Simulation summary

formula & symmetry & case & method & remark & result \\
\hline
MoSTe & R3m & +1.5% biaxial strain in the (0001) plane & GW (G0W0 from PBE) & - & theoretical energy gap 0.62 eV \\
Na2MnFeF6 & C2/m & - & DFT-PBE & not the ground state; without LO-TO splitting & highest Γ-point phonon frequency 417 cm⁻¹ \\
monoclinic NbTaC$_{2}$ & C2/m & uniaxially strained by -1.6% along [001] & PET-OMat-S (machine-learned potential) & - & strain energy E$_{s}$ 3.417 meV atom⁻¹; σ$_{uniaxial}$ (tensile > 0) -6.079 GPa \\
rhombohedral GaBN$_{2}$ & R3m & - & DFT-PBEsol & - & atomic volume 8.6 Å³/atom \\